How well do first-principles methods describe ludwigite-type Ni2AlO2(BO3)?

Density
- experiment: 4.65 g/cm³ (X-ray density, X-ray diffraction)
- calculated, r2SCAN+U: 4.87 g/cm³